compound; symmetry; case; method; remark; result; measured
KCuVO₃; C2/c; -; r2SCAN meta-GGA; -; net magnetization 0.2 μB per atom; -
wurtzite SiGe; P63mc; +2.4% biaxial strain in the (10-10) plane, other dimensions held; GGA-PBE; -; "strain energy 14.24 meV per atom; half-trace of the in-plane stress tensor (compression negative) 4.069 GPa"; -
WNbS₂Te₂; P6̄m2; -; r2SCAN meta-GGA; -; D(E) averaged from about 0.2 eV below to about 0.2 eV above E_F 0.666 states/eV per atom; -
1T-HfSe2; P-3m1; +3% biaxial strain in the (0001) plane; GW (G0W0@PBE); -; calculated band gap 1.1 eV; unstrained HfSe2 (P-3m1): band gap 1.1 eV
InGa₂Al₃As₆; Cm; -1.5% biaxial strain in the (001) plane, other dimensions held; PET-OMat-S+D3(BJ) (machine-learned potential); -; "strain energy 5.613 meV per atom; half-trace of the in-plane stress tensor (compression negative) -2.636 GPa"; -
Ta2O5; Pmmn; -; GGA-PBEsol; -; longest O–X distance (X = first-shell neighbor) 2.195 Å; -
SrZrTe₆; -; 2D form, +1.5% biaxial strain in its plane; AM05; -; D(E) averaged from about 0.2 eV below to about 0.2 eV above E_F 0.421 states/eV per atom; -
LiIn2Sn; Fm-3m; -; r2SCAN meta-GGA; -; average volume per atom 25 A^3/atom; -
MgCdHg₂S₄; Pmm2; -; GGA-PBE; -; m_h* (harmonic average over directions) 0.267 m_e; -
CuMnSb; I-4m2; -; AM05; -; "D(E) averaged from about 0.4 eV below to about 0.4 eV above E_F 0.358 states/eV per atom; max. atomic spin moment m_s 4.005 Bohr magnetons"; CuMnSb (cubic, F-43m): ordered moment 3.9 μB (for Mn, 4.2 K)
ZrGeO₄; P2₁; -; SevenNet-0 (machine-learned potential); doubtful: it relaxed to a cell whose proportions differ from the given one's by over 8%; heat of formation -2.4 eV atom⁻¹; -
Hf₂Ti₇; Amm2; +1% uniaxial strain along [100]; AM05; -; "D(E) averaged from about 0.2 eV below to about 0.2 eV above E_F 0.949 states/eV per atom; strain energy 1.187 meV per atom; σ_uniaxial (tensile > 0) 2.241 GPa"; -
HfTiO4; P-421m; +0.5% uniaxial strain along [100]; r2SCAN meta-GGA; -; m_h* (harmonic average over directions) 2.355 m_e; -
Pb4SSeTe2; Pmm2; -; PET-MAD-S 1.6 (machine-learned potential); -; heat of formation -0.6 eV atom⁻¹; -
NbMoN₂; P6̄m2; -; r2SCAN meta-GGA; -; average volume per atom 10 A^3/atom; -
Rh3Ni2Al2P; Pbam; -; GGA-PBE; -; average volume per atom 13 A^3/atom; -
YBi₃Cr₄O₁₄; R3̄m; -; r2SCAN meta-GGA; -; net magnetization 0.4 μB per atom; -
SnSTe; P6̄m2; -; SevenNet-l3i5 (machine-learned potential); doubtful: it includes the strain energy of another functional's geometry; heat of formation 0.0 eV atom⁻¹; -
trigonal Te; P3121; +2% biaxial strain in the (0001) plane, other dimensions held; GGA-PBE; -; lowest zone-centre optic mode frequency (negative when imaginary) 78.68 1/cm; -
SnHfSiO₆; P2; -1.5% uniaxial strain along [010]; DFT-LDA; -; "lattice parameter a 5.597 Å; lattice constant b 6.186 Å; cell parameter along the c axis 5.693 Å; ρ 3.967 g cm⁻³; average nearest-neighbor distance ⟨d_NN⟩ 1.749 Å; minimum first-shell distance around O 1.617 Å"; -
Sn2Ge2SSe3; Pm; +1.5% biaxial strain in the (001) plane; HSE06@PBE; -; calculated band gap 1.4 eV; -
TiSiO₄; Cmmm; -2.25% uniaxial strain along [100]; GGA-PBE; doubtful; average high-frequency dielectric constant 5.719; -
Zn₂SSe; P3m1; -; MACE-MPA-0 (machine-learned potential); -; average volume per atom 22 A^3/atom; -
BaSrTi₂O₆; Pm; +0.8% biaxial strain in the (100) plane; GGA-PBEsol; -; average volume per atom 12 A^3/atom; -